Simulation summary

HfSn2S5Se, sheet, -0.75% biaxial strain in its plane / r2SCAN / calculated band gap 1.08 eV
Ga2AlAs3 [P-4m2, No. 115], (110) plane strained biaxially by +4.5% / PBEsol / mean in-plane stress, positive in tension 4.270 GPa